First-principles data

rev-vdW-DF2//r²SCAN+rVV10 run on Rh(100) slab, initially bare, with F surface coverage of 3.5 atoms per square nanometre, reaction F(g) → F(surface), cell area 1.15 nm² (remark: r2SCAN+rVV10 missed its lab check) finished: mean reaction energy between zero coverage and this coverage = -4.02 eV
r²SCAN+rVV10 run on one-OH-one-H-per-dimer Ge(100)-(2×1) with all OH on the same side of the row, after 0.8 nm⁻² of the OH is displaced by Cl, reaction OH(surface) + HCl(g) → Cl(surface) + H2O(g), cell area 1.28 nm² (remark: this method missed its lab check on metals) finished: mean reaction energy between zero coverage and this coverage = -0.61 eV
rev-vdW-DF2//r²SCAN+rVV10 run on Nb(110) slab, initially bare, with S surface coverage of 1.1 atoms per square nanometre, reaction S(g) → S(surface), cell area 0.92 nm² (remark: r2SCAN+rVV10 missed its lab check) finished: mean reaction energy between zero coverage and this coverage = -6.61 eV
RPBE//r²SCAN+rVV10 run on Ru(10-10) slab, initially bare, with S surface coverage of 17.4 atoms per square nanometre, reaction 1/2 S2(g) → S(surface), cell area 0.92 nm² (remark: r2SCAN+rVV10 missed its lab check; a rebuilt layer, which a real surface needn't reach; r2SCAN+rVV10's magnetism here may be an artefact) finished: mean reaction energy between zero coverage and this coverage = -1.48 eV, mean energy change of the reaction on going from 13.1 nm⁻² to this coverage = -0.45 eV
r²SCAN+rVV10 run on bare 2×2-reconstructed Si(111) containing adatoms and rest atoms, following chlorine adsorption to 5.2 × 10¹⁴ cm⁻², reaction 1/2 Cl2(g) → Cl(surface), cell area 1.53 nm² (remark: this method missed its lab check on metals; a rebuilt layer, which a real surface needn't reach) finished: mean reaction energy between zero coverage and this coverage = -2.75 eV, mean energy change of the reaction on going from 3.9 nm⁻² to this coverage = -2.63 eV
RPBE//r²SCAN+rVV10 run on NH2/NH3-terminated GaN(0001) (3:1, one ligand on every top Ga) after HF adsorption at 3.8 nm⁻², reaction HF(g) → HF(surface, split or whole), cell area 1.05 nm² (remark: not checked against measurements; the polar slab has an unscreened field) finished: mean reaction energy between zero coverage and this coverage = -1.37 eV, mean energy change of the reaction on going from 1.9 nm⁻² to this coverage = -1.29 eV
rev-vdW-DF2//r²SCAN+rVV10 run on Al(100) slab, initially bare, with N surface coverage of 12.6 atoms per square nanometre, reaction NH3(g) → N(surface) + 3/2 H2(g), cell area 1.27 nm² (remark: r2SCAN+rVV10 missed its lab check; a rebuilt layer, which a real surface needn't reach) finished: mean reaction energy between zero coverage and this coverage = -1.34 eV
RPBE//r²SCAN+rVV10 run on initially bare Pd(111), after adsorbing 30.5 F per nm², reaction HF(g) → F(surface) + 1/2 H2(g), 0.79 nm² cell (remark: r2SCAN+rVV10 missed its lab check; a rebuilt layer, which a real surface needn't reach; its electronic state is in doubt; r2SCAN+rVV10's magnetism here may be an artefact) finished: mean reaction energy between zero coverage and this coverage = 1.16 eV
r²SCAN+rVV10 run on initially bare Au(100), after adsorbing 5.9 Cl per nm², reaction Cl(g) → Cl(surface), 1.34 nm² cell (remark: this method missed its lab check) finished: mean reaction energy between zero coverage and this coverage = -2.80 eV
rev-vdW-DF2//r²SCAN+rVV10 run on α-quartz SiO2(10-10) with 7.6 vicinal silanols per nm², after replacing 7.6 OH per nm² by Cl, reaction OH(surface) + 1/2 Cl2(g) → Cl(surface) + 1/2 O2(g) + 1/2 H2(g), 1.31 nm² cell (remark: not checked against measurements) finished: mean reaction energy between zero coverage and this coverage = 1.97 eV
rev-vdW-DF2//r²SCAN+rVV10 run on W(110)-(2×1)-O (0.5 ML, threefold hollow sites) after adsorption of 3.5 Cl atoms/nm², reaction Cl(g) → Cl(surface), cell area 1.13 nm² (remark: r2SCAN+rVV10 missed its lab check) finished: mean reaction energy between zero coverage and this coverage = -3.79 eV
r²SCAN+rVV10 run on initially bare Cu(100), after adsorbing 3.9 F per nm², reaction 1/2 F2(g) → F(surface), 1.01 nm² cell (remark: this method missed its lab check) finished: mean reaction energy between zero coverage and this coverage = -3.30 eV, mean energy change of the reaction on going from 1.0 nm⁻² to this coverage = -3.30 eV
RPBE//r²SCAN+rVV10 run on hydroxylated monoclinic ZrO2(001) with 7.5 μ-OH per nm², after adsorbing 1.9 HF/nm², reaction HF(g) → HF(surface, split or whole), cell area 1.07 nm² (remark: not checked against measurements) finished: mean reaction energy between zero coverage and this coverage = -0.85 eV, mean energy change of the reaction on going from 0.9 nm⁻² to this coverage = -0.85 eV
HSE06//r²SCAN+rVV10 run on F-substituted H/4H-SiC(000-1) (one H atop each outermost C, 12.2 H per nm² replaced), reaction H(surface) + HF(g) → F(surface) + H2(g), cell area 0.98 nm² (remark: r2SCAN+rVV10 missed its lab check on metals; a rebuilt layer, which a real surface needn't reach; on the hexagonally stacked one of this polytype's two terraces) finished: mean reaction energy between zero coverage and this coverage = 0.16 eV, mean energy change of the reaction on going from 9.2 nm⁻² to this coverage = -0.99 eV
HSE06//r²SCAN+rVV10 run on initially clean GaAs(110) after adsorption of 3.0 Cl atoms per nm², reaction HCl(g) → Cl(surface) + 1/2 H2(g), cell area 1.35 nm² (remark: r2SCAN+rVV10 missed its lab check on metals; a rebuilt layer, which a real surface needn't reach) finished: mean reaction energy between zero coverage and this coverage = -0.82 eV
rev-vdW-DF2//r²SCAN+rVV10 run on rearranged form of bare C54-TiSi2(001), after adsorbing 5.1 O per nm², reaction O(g) → O(surface), 1.57 nm² cell (remark: not checked against measurements; a rebuilt layer, which a real surface needn't reach) finished: mean reaction energy between zero coverage and this coverage = -7.14 eV
r²SCAN+rVV10 run on SrO-terminated tetragonal SrTiO3 (001), bare before modification, with 7.4 O/nm² substituted by 2 Cl each, reaction O(surface) + Cl2(g) → 2 Cl(surface) + 1/2 O2(g), cell area 1.21 nm² (remark: not checked against measurements; a rebuilt layer, which a real surface needn't reach) finished: mean reaction energy between zero coverage and this coverage = -1.51 eV
r²SCAN+rVV10 run on diamond(111), with one H on each top C atom, after adsorbing 1.1 O per nm², reaction H2O(g) → O(surface) + H2(g), cell area 0.88 nm² (remark: this method missed its lab check on metals) finished: mean reaction energy between zero coverage and this coverage = 0.83 eV